Calculated properties

Within ωB97X-D3(BJ), gaseous ZrCl3(O2CH)⁻ (doublet, anion of: trichloro(formato)zirconium) is found to have a ZPE of 0.726 eV, a harmonic wavenumber of the lowest-frequency vibration of 54 cm-1 and a highest normal-mode frequency (harmonic) of 3035 cm-1.
gaseous SbCl2Br (name: bromodichloroantimony) was studied in ωB97X-D3(BJ), where its ZPE equals 0.088 eV.
gaseous ZnCl(OEt)⁺ (doublet, cation of: chloro(ethoxo)zinc) was studied in ωB97X-D3(BJ), where its ZPE equals 1.847 eV.
gaseous Al(NMe2)2 (name: bis(dimethylamido)aluminium) was studied in ωB97X-D3(BJ), where its ZPE equals 4.498 eV.
Within ωB97X-D3(BJ), gaseous WBr (name: tungsten monobromide) is found to have a ZPE of 0.017 eV and a harmonic frequency of 268 cm-1.
gaseous Ti(NH2)2 (name: diamidotitanium) was studied in ωB97X-D3(BJ), where its ZPE equals 1.306 eV, its harmonic wavenumber of the lowest-frequency vibration equals 132 cm-1 and its highest normal-mode frequency (harmonic) equals 3639 cm-1.
gaseous Ti(SH)⁺ (triplet, cation of: (sulfanyl)titanium) was studied in ωB97X-D3(BJ), where its ZPE equals 0.226 eV.
Within ωB97X-D3(BJ), gaseous BF3(OH2) (name: aquatrifluoroboron) is found to have a ZPE of 1.028 eV, a harmonic wavenumber of the lowest-frequency vibration of 70 cm-1 and a highest normal-mode frequency (harmonic) of 3894 cm-1.